First-principles data

Compound	Symmetry	System	Functional	Remark	Result
Mg2OS	Pmmn	-	DFT (PBEsol)	-	lowest optical phonon at the zone centre (negative if imaginary) 117.0 cm⁻¹; mean lattice thermal conductivity at 300 K 8.696 W/(m K); mean lattice thermal conductivity at 300 K with a single isotope of each element 8.959 W/(m K)
Ba2FeSbO6	Fm-3m	-	r2SCAN meta-GGA	not the ground state	lowest optical phonon at the zone centre (negative if imaginary) 128.6 cm⁻¹
hcp Ru	-	-	DFT-LDA	-	lowest optical phonon at the zone centre (negative if imaginary) 203.5 cm⁻¹
KLuO2	P63/mmc	+6.75% shear strain between [1-100] and [11-20]	r2SCAN meta-GGA	-	lowest optical phonon at the zone centre (negative if imaginary) 40.91 cm⁻¹
Cr3Si	Fm-3m	on the lattice of Co3Si	r2SCAN meta-GGA	doubtful	lowest optical phonon at the zone centre (negative if imaginary) 286.8 cm⁻¹
Au2SiSb	R-3m	-	PET-OMAD-S (machine-learned potential)	-	lowest optical phonon at the zone centre (negative if imaginary) 74.88 cm⁻¹
TePI	P3m1	-	rVV10	-	lowest optical phonon at the zone centre (negative if imaginary) 69.96 cm⁻¹; mean lattice thermal conductivity at 300 K 2.223 W/(m K); lattice thermal conductivity across the c axis at 300 K 2.904 W/(m K); mean lattice thermal conductivity at 300 K with a single isotope of each element 2.231 W/(m K)
Ag3AuSe2	R-3m	-	DFT (PBEsol)	-	lowest optical phonon at the zone centre (negative if imaginary) -31.77 cm⁻¹; mean electronic relative permittivity 6.496; long-wavelength refractive index (mean over directions) 2.549
HfRhPdAg	Pmmm	-	DFT (PBEsol)	-	lowest optical phonon at the zone centre (negative if imaginary) 108.5 cm⁻¹
YSH	P63/mmc	-	DFT-LDA	-	lowest optical phonon at the zone centre (negative if imaginary) 137.4 cm⁻¹
InGa2N3	Imm2	-	DFT (PBEsol)	-	lowest optical phonon at the zone centre (negative if imaginary) 125.5 cm⁻¹; mean lattice thermal conductivity at 300 K 79.25 W/(m K); mean lattice thermal conductivity at 300 K with a single isotope of each element 86.98 W/(m K)
MoAl	Fd-3m	-	EAM (force field)	-	lowest optical phonon at the zone centre (negative if imaginary) 159.4 cm⁻¹
Zn2Cd2SeTe3	Amm2	-	r2SCAN meta-GGA	-	lowest optical phonon at the zone centre (negative if imaginary) 32.49 cm⁻¹
Hf2InN	P63/mmc	+1% biaxial strain in the (11-20) plane	DFT (PBEsol)	-	lowest optical phonon at the zone centre (negative if imaginary) 48.53 cm⁻¹
SrAs2Sc2O7	R32	-	MACE-MPA-0 (machine-learned potential)	-	lowest optical phonon at the zone centre (negative if imaginary) -51.66 cm⁻¹
Y2CuGe	Amm2	-	r2SCAN meta-GGA	-	lowest optical phonon at the zone centre (negative if imaginary) 113.2 cm⁻¹